Simulation summary

At the HSE06 level, LaAu$_5$S$_4$ in P$\bar{1}$, #2 shows a calculated minimum direct energy gap of 1.77 eV, a bandgap calculated with spin–orbit coupling (SOC) of 1.51 eV and a calculated lowest direct energy gap with spin–orbit effects of 1.66 eV.
At the HSE06 level, CsBaCoF6 in Imma shows a calculated minimum direct energy gap of 4.03 eV.
According to r2SCAN+rVV10, Ba$_2$ZrSe$_4$ in I4/mmm, #139 has a calculated minimum direct energy gap of 0.73 eV.
According to HSE06, NaFeCl4 in P212121 has a calculated minimum direct energy gap of 3.65 eV.
According to HSE06, Ag$_2$CdSiTe$_2$Se$_2$ in Fmm2, #42 has a calculated minimum direct energy gap of 1.03 eV, a bandgap calculated with spin–orbit coupling (SOC) of 0.89 eV and a calculated lowest direct energy gap with spin–orbit effects of 0.94 eV.
At the HSE06 level, C$_{10}$H$_6$N$_8$ in P2$_1$/c, #14 shows a calculated minimum direct energy gap of 2.63 eV and a bandgap calculated with spin–orbit coupling (SOC) of 2.63 eV.
At the r2SCAN level, Y2Si9B36C in Cm shows a calculated minimum direct energy gap of 1.58 eV.
According to HSE06, Sr3Fe2O4Cl2 in I4/mmm has a calculated minimum direct energy gap of 3.46 eV.
At the HSE06 level, CaPbBi$_2$O$_6$ in R3, #146 shows a calculated minimum direct energy gap of 3.51 eV, a bandgap calculated with spin–orbit coupling (SOC) of 3.25 eV and a calculated lowest direct energy gap with spin–orbit effects of 3.32 eV.
According to HSE06, Eu$_3$P$_3$N$_7$ in P2/c, #13 has a calculated minimum direct energy gap of 2.36 eV.
According to HSE06, PbUNbO6 in P-31c has a calculated minimum direct energy gap of 3.28 eV.
At the HSE06 level, Fr$_4$CuSi$_2$O$_7$ in P$\bar{1}$, #2 shows a calculated minimum direct energy gap of 3.76 eV and a bandgap calculated with spin–orbit coupling (SOC) of 3.70 eV.